Computed values

With r2SCAN meta-GGA, we obtain for FePt2Sb in I4/mmm, no. 139 a wavenumber of the lowest-lying optical phonon at the Brillouin zone centre (negative if imaginary) of 22.30 cm^-1.
Calculations on Ga4AlBN6 in R3 (at 4 GPa) with GGA-PBEsol yield a wavenumber of the lowest-lying optical phonon at the Brillouin zone centre (negative if imaginary) of 160.5 cm^-1.
With PET-OMat-S (machine-learned potential), we obtain for MgBi2O6 in P42/mnm (+1% biaxial strain in the (001) plane) a wavenumber of the lowest-lying optical phonon at the Brillouin zone centre (negative if imaginary) of 66.44 cm^-1.
Calculations on Mg2LaAs2 in P-3m1, no. 164 with BLYP yield a wavenumber of the lowest-lying optical phonon at the Brillouin zone centre (negative if imaginary) of 109.3 cm^-1.